| Crystal | Space group | System | Functional | Remark | Result |
|---|---|---|---|---|---|
| NiCoAs₂S₂ | P2₁, #4 | - | r2SCAN | - | maximum atomic magnetic moment μ_max 0.61 μ_B; saturation magnetic polarisation J_s 0.13 T; spin polarization ratio at the Fermi energy (absolute value) 100 %; energy by which FM order is favored over the best competing order 18 meV per magnetic atom |
| Sc₄HfN₄ | I4/m, #87 | - | r2SCAN | - | density 5.97 g/cm3; energy relative to the most stable decomposition products 58 meV per atom; atomization energy per atom 6.52 eV atom⁻¹; DOS(E_F) 0.26 per eV per atom |
| Cs2AgBiCl6 double perovskite | Fm-3m | - | r2SCAN | - | modulus of rigidity 10 GPa; Young's modulus 28 GPa |
| pseudobrookite-type cobalt dititanate | - | - | r2SCAN+DMFT at 600 K with no U on the anions, paramagnetic, at long wavelengths | - | long-wavelength refractive index from DMFT 2.273 |
| TbTi₂Ga₄ | I4/mmm, #139 | - | PBEsol | - | formation energy per atom -0.6 eV atom⁻¹ |
| K2MnCr2S6 | Cm | (001) surface | r2SCAN | - | specific surface energy 0.4 J/m² |
| In2AlP3 | I-4m2 | - | r2SCAN | - | modulus of rigidity 39 GPa; Young's modulus 100 GPa |
| Y₂Zn₃ | Immm, #71 | - | r2SCAN | - | compression modulus 70 GPa |
| V₂ZnC MAX phase | - | - | r2SCAN | - | plasma energy ħω_p (r2SCAN) 2.23 eV; r2SCAN square-wire resistivity ρ (w = 8 nm, T = 300 K) 84.6 uOhm cm; electrical resistivity due to phonon scattering at 77 K, calculated with Ziman's formula and the r2SCAN functional 6.60 uOhm cm; r2SCAN Drude scattering time τ at room temperature 17.3 fs; temperature coefficient of resistivity (TCR) due to electron-phonon scattering at room temperature, calculated with r2SCAN 0.405 % per K; ρ_max/ρ_min over crystal directions in r2SCAN 1.05 |
| Al₂Si₄O₁₀(O₂) | P1̄, #2 | - | Boltzmann equation in r2SCAN+rVV10 | - | proportion of κ_L due to wave-like phonon tunnelling at room temperature (Boltzmann equation, r2SCAN) 2.28 %; highest-to-lowest directional ratio of lattice thermal conductivity κ_l at room temperature obtained by solving the BTE with r2SCAN force constants 12.60; lattice thermal conductivity along the least conductive direction at room temperature (BTE, r2SCAN) 2.45 W/mK; average relative linewidth ⟨Γ/ω⟩ at room temperature from the r2SCAN phonon Boltzmann equation 0.99 %; r2SCAN BTE lattice thermal conductivity at room temperature, averaged over x, y and z 19.83 W/mK; average lattice thermal conductivity at room temperature for a grain size of 20 nm (r2SCAN+rVV10) 7.76 W/mK |
| CdSiP2 | I-42d | - | r2SCAN with independent particles and HSE06's gap, where absorption reaches 1 per μm | 0.71 eV above the gap | optical absorption edge taken at α = 1 μm⁻¹ 2.69 eV |
| Ca2BiO4 | Pbam | - | r2SCAN | - | V/N 14 Å³/atom |
| TiPd5Si | P4/mmm | - | r2SCAN | - | density 9.66 g/cm3; energy relative to the most stable decomposition products -25 meV per atom; atomization energy per atom 4.96 eV atom⁻¹; DOS(E_F) 0.28 per eV per atom |
| MgBeSi₂P₄ | I4̄, #82 | - | r2SCAN+rVV10 | - | modulus of rigidity 51 GPa; Young's modulus 129 GPa |
| NaMnTiTe₄ | Pm, #6 | - | r2SCAN | the magnetic order is undecided | net magnetization 0.6 μB per atom |
| Zr₃Ag₄Zn₂ | Cccm, #66 | - | r2SCAN | - | compression modulus 113 GPa |
| Ca₃Zn₂Ge₃ | Cmcm, #63 | - | r2SCAN, with independent particles | - | imaginary refractive index k of the film at 193 nm 1.82; 193 nm refractive index (RI) of the film 1.04 |
| W3Ge4 | I4/mmm | - | the Boltzmann equation for a metal (on r2SCAN's electron-phonon coupling, with PBEsol's spin-orbit correction) | - | electron λ_mfp (300 K, r2SCAN, any SOC correction applied) 10.1 nm; phonon-limited electrical resistivity at room temperature 50.28 uOhm cm; r2SCAN resistivity of a square wire of width 8 nm at room temperature, including any spin-orbit correction 81.5 uOhm cm; Drude momentum relaxation time of electrons at room temperature in r2SCAN, with any spin-orbit coupling correction included 27.0 fs; resistivity along the most resistive direction divided by that along the least resistive (r²SCAN, any spin-orbit correction included) 1.32; ρ_ph(300 K) along the best-conducting direction (r2SCAN, SOC-corrected where applicable) 42.10 uOhm cm |
| NaLi₂ErI₆ | C2, #5 | - | r2SCAN+rVV10 | 4f moments left out | net magnetization 0.0 μB per atom |
| Cs₂Th₂S₅ | Cmce, #64 | - | r2SCAN+rVV10 | - | modulus of rigidity 21 GPa; Young's modulus 56 GPa |
| B20 cobalt monosilicide | P2₁3, #198 | - | r2SCAN+rVV10, with independent particles | - | imaginary refractive index k of the film at 248 nm 1.81; 248 nm refractive index (RI) of the film 3.30 |
| Sr₆Fe(CN₂)₂N₃ | P2₁2₁2, #18 | - | r2SCAN | - | density 4.16 g/cm3; energy relative to the most stable decomposition products -2 meV per atom; atomization energy per atom 4.87 eV atom⁻¹ |
| Nd2Co2In | Cmmm | (010) surface | r2SCAN | - | work function 3.7 eV |
| TiFe | Pm-3m | - | r2SCAN | - | compression modulus 207 GPa |